* ZrIr2Co (space group P4/mmm, No. 123), biaxially strained by -3.6% in the (100) plane: HISS+SOC density of states within about 0.2 eV of the Fermi energy 0.392 states/eV per atom, Fermi-surface average of vF 6.227 10⁵ m/s, ΔE vs. the undeformed cell 36.57 meV/atom, average in-plane normal stress (+ tensile, − compressive) -11.73 GPa
* Ni3Au6Sn2Bi (space group P3m1, No. 156): HSE03 theoretical electronic band gap 0.00 eV
* Rb2SBr4 (space group I4/mmm, No. 139), +1.5% shear deformation between [100] and [001]: DFT (PBEsol) (remark: doubtful) conduction-band effective mass 0.64 mₑ
* TiMn2Al (space group P4/mmm, No. 123): WC magnetization M 0.73 μ_B/atom
* KNa2AgO2 (space group I4/mmm, No. 139): RPA@r2SCAN (remark: doubtful: it includes the strain energy of another functional's geometry) enthalpy of formation -1.12 eV per atom
* AuCo5Sn6 (space group P-3m1, No. 164): DFT (PBEsol) density of states within about 0.4 eV of the Fermi energy 0.791 states/eV per atom, degree of spin polarisation around EF -27.68 %, max. atomic spin moment ms 0.842 Bohr magnetons
* MnMoPtNi (space group Pmmm, No. 47), cell parameters taken from VMoPtNi: DFT (PBEsol) (remark: doubtful) density of states within about 0.2 eV of the Fermi energy 0.806 states/eV per atom, Fermi-surface average of vF 2.643 10⁵ m/s, degree of spin polarisation around EF -25.64 %, max. atomic spin moment ms 2.153 Bohr magnetons
* Ga5B2N5P2 (space group R3m, No. 160): r2SCAN+rVV10 D_calc 5.269 g/cm^3, average nearest-neighbor distance 1.963 Å, lattice constant a 3.013 Å, cell length c 60.40 Å
* BaB2GeO6 (space group R-3, No. 148): SCAN conduction-band effective mass 1.22 mₑ
* Co2Ag2Cu3 (space group R3m), at 9 GPa: TM density of states within about 0.2 eV of the Fermi energy 0.539 states/eV per atom, degree of spin polarisation around EF -45.59 %, max. atomic spin moment ms 1.740 Bohr magnetons
* NiAgPd2In2 (space group P3m1): HSEsol density of states within about 0.2 eV of the Fermi energy 0.322 states/eV per atom
* Ba2Ag4Sn3P (space group P-4m2, No. 115): GAM density of states within about 0.2 eV of the Fermi energy 0.464 states/eV per atom